Calculated properties

Rh3Cu in I4/mmm, neutral Cu-on-Rh antisite (site 1 of 2), 32-atom cell
functional: r²SCAN+SOC
electronic density of states near the Fermi level (within about 0.4 eV): 1.176 states/eV per atom

ZrPt4S5Se5 in Cm
functional: r²SCAN+D3(BJ)
cell length a: 30.83 angstrom
cell length b: 3.647 angstrom
lattice constant c: 5.630 angstrom
lattice angle β of the conventional cell: 91.26 °

Ti6CoS2 (10-10) surface in P-62m, No. 189, 17.3 Å thick film
functional: vdW-DF-cx
electron work function: 3.09 eV

BeCN2 (100) surface in I-4m2, No. 119, 11.8 Å thick film
functional: HISS
calculated smallest valence-to-conduction band gap at the same k-point: 6.076 eV